Q: What does DFT-LDA give for Sc2Cu2In in P4/mbm (remark: doubtful: it includes the strain energy of another functional's geometry)?
A: The heat of formation is -0.43 eV/atom.

Task: estimate the HLE17 result for an ultrathin sheet of CrClBr2 in C2/m (2-layer slab).
Answer: E_vac − E_VBM 8.56 eV

Task: estimate the DFT-LDA result for CuNi3Sn2Sb(010) surface in Cm (d_slab = 9.9 Å).
Answer: DOS near E_F (about ±0.2 eV) 0.612 states/eV per atom

Q: What does r²SCAN give for NaSr3PbB3N6 in R-3m (remark: doubtful: the cell and its end members may not have kept one structure)?
A: The energy relative to the composition-weighted average of NaSr4B3N6 and NaPb4B3N6 in their Im-3m forms is -8.969 meV/atom.

Q: What does HSE give for Ba2Ag4Ga3Al in C222?
A: The DOS near E_F (about ±0.4 eV) is 0.510 states/eV per atom.

Task: estimate the HSE result for Cd2HgSeTe2(010) surface in Cm (d_slab = 6.8 Å).
Answer: surface energy γ 0.23 J/m^2

Q: What does r²SCAN give for the (001) surface of BiInO3 in Pnma (8.4 Å film)?
A: The surface energy γ is 0.87 J/m^2.

Task: estimate the GGA-PBEsol result for BaLaNiRuO6(100) surface in I-4 (d_slab = 11.1 Å).
Answer: surface energy γ 1.06 J/m^2